Crystal	System	Theory	Remark	Result
first intermediate in the aqueous cleavage of the Si-Si bond of Si(SiH3)2(OH)-SiH3 (a cluster model of silicon) by F⁻	no further explicit waters, etchant at 1 mol/L, associative path; at this point: adduct	ωB97M-V/SMD//B3LYP-D4	-	Wiberg bond order (WBO) of the silicon–silicon bond to the leaving group 0.91; IAO charge on the central Si atom 0.83 e; IAO charge on the leaving Si 0.29 e; Si–F Wiberg index for the newly created bond 0.38
a-InGaZnO4 obtained at a quenching rate of 270 K ps⁻¹	O atom (of a hydroxyl; neighbours Ga at 1.87 Å (which has 4 O), In at 2.14 Å (6 O); H at 1.022 Å; 1.02 Å from the defect) at interstitial H (charge +1; as a hydroxyl; nearest metals Ga at 2.3 Å, Zn at 2.5 Å, Zn at 2.7 Å, In at 2.8 Å and In at 3.5 Å)	r2SCAN with half a core hole	such values missed their lab check; a learned potential made the glass; includes a lasting rearrangement of the glass	ΔE_onset (O K-edge XAS, relative to the same atom without the defect) 1.52 eV; O K-edge absorption centroid shift relative to the same atom without the defect 1.52 eV
Si(001)-(2×1) surface terminated with hydrogen except at the reaction site	band of the Si-C stretch of CH bonded to C and Si (mixed with the motion of the slab's own bonds; 2 modes per cell) at the reacting site after the step C2H2(g) → C2H2* (at the two atoms of one dimer (bare Si and bare Si)), computational cell 2.4 nm² in area	r2SCAN+rVV10	the product may have lower forms	average interatomic distance in the bonds that stretch 1.898 Å; longitudinal interatomic force constant (Cartesian IFC) of the bond 12.5 eV/Å²; contribution of the assigned motion to the band 62 %
the gas-phase reaction Ni(CO)3(PMe3) → Ni(CO)2(PMe3) + CO	-	a collision-limit estimate on r2SCAN-D4//PBE0-D3(BJ)	not checked against measurements	log10 of an upper bound on the high-pressure rate constant in s⁻¹ at 200 °C 1.6; log10 of an upper bound on the high-pressure rate constant in s⁻¹ at 300 °C 4.6; log10 of an upper bound on the high-pressure rate constant in s⁻¹ at 400 °C 6.7
gas-phase ion-pair formation e⁻ + SnCl(NMe2)2 → SnCl(NMe2)⁺ + NMe2⁻ + e⁻	-	PBE0-D3(BJ)//ωB97X-D3(BJ)	not checked against measurements; a structure keeps a stray imaginary mode	Eth (thermochemical, 0 K) 8.05 eV
clean tungsten (110) surface	reaction HfCl4 → HfCl3* + Cl* at a full inhibitor layer of (dimethylamino)dimethyl(octyl)silane (bound by SiMe2(nOct)(NMe2) → SiC11H26N* + CH3*; 1.3 per nm²), less one molecule per cell,, 1.48 nm² of surface per supercell	r2SCAN+rVV10	-	Bader charge on the reacting W atom in the transition state 0.16 e; Bader charge on the reacting Hf atom in the transition state 1.85 e; Bader charge on the reacting Cl atom in the transition state -0.64 e
SO2/H/Si0.5Ge0.5(100)-(2×1) with 1 ML H, i.e. one H per surface dimer atom	0.82 intact molecules per nm²	ωB97M-V//r2SCAN+rVV10	not checked against measurements; one random arrangement of the alloy	adsorption energy, defined as E(adsorbate/surface) − E(surface) − E(free adsorbate) -0.25 eV
a shorted capacitor of wurtzite Al0.75Sc0.25N (0001) between Cr(111) electrodes	8 cation planes thick, ordered alloy with zigzag chains of the rarer cation, bcc Cr strained to fit the film, abrupt single-domain model	r2SCAN+rVV10	not checked against measurements; the electrode is strained by up to 7.1%; an electrode reconstructed	zero-field Pz of the mid-film structure (layered hexagonal reference) 116.3 μC cm⁻²; out-of-plane strain ε33 at the film's midplane (reference: bulk at the same in-plane lattice) -0.2 %